Calculations on interstitial S (S_i) diffusion in garnet Y3Al5O12 (+2 charge state) with r2SCAN yield a migration barrier (in all three dimensions) of 1.25 eV.
Calculations on a Hf_Ge center in Hf3GeO8 [I-42m, no. 121] with HSE06 yield a transition level above valence band (+2/0) of 0.68 eV and a transition level below conduction band (+2/0) of 5.71 eV.
With r2SCAN with HSE06 band edges, we obtain for Al on Si's site in CdSiP2 [I-42d] (remark: further charges may be stable) a transition level above valence band (+1/-1) of 0.09 eV and a transition level below conduction band (+1/-1) of 1.92 eV.
With r2SCAN+rVV10 with HSE06 band edges, we obtain for Ho vacancy in CsHoCdTe3 [Cmcm] (remark: further charges may be stable) a zero phonon line (electron capture at charge -2) of 1.07 eV, a relaxation energy (electron capture at charge -2) of 0.31 eV, a mean phonon energy (electron capture at charge -2) of 13 meV, a lower bound on the Huang Rhys factor (electron capture at charge -2) of 24.5, a classical barrier to nonradiative capture (electron capture at charge -2) of 0.45 eV and an emission peak if radiative (electron capture at charge -2) of 0.75 eV.
Calculations on P on S's site in Rb2Pt3S4 [Fmmm] (in the growth that favours it most) with r2SCAN+rVV10 with HSE06 band edges yield a formation energy with Fermi level in mid gap of 1.07 eV.
With HSE06, we obtain for a (001) slab of Ni3Sn(PO4)4 [Pm, no. 6] (terminated by O over P, O, 2 O and Ni, from the bulk band edges) (remark: The electron affinity lies outside the usual range, so it may be wrong) an electron affinity of 9.2 eV.
Calculations on a H_i center in LaPdSbO6 [P312, no. 149] (at the chemical potentials of the host's decomposition phases) with r2SCAN with HSE06 band edges yield a formation energy with Fermi level at valence band top (charge +1) of -1.42 eV, a formation energy with Fermi level at valence band top (charge 0) of 0.94 eV and a formation energy with Fermi level at valence band top (charge -1) of 4.04 eV.
Calculations on the (10-10) surface of LaMgPd [P-62m] (ending in La over Pd) with r2SCAN yield an outer atoms move out from slab middle (La) of -0.17 Å.